DFT results

Nb3VS6 (space group P6_322, No. 182) was studied in r2SCAN meta-GGA, where its atomic volume equals 17.8 A^3/atom.